Calculated properties

DFT (PBEsol) gives a neutral H interstitial in Mg3Zn8Sn in P3m1 (36-atom cell) a density of states within about 0.4 eV of the Fermi energy of 0.281 states/eV per atom.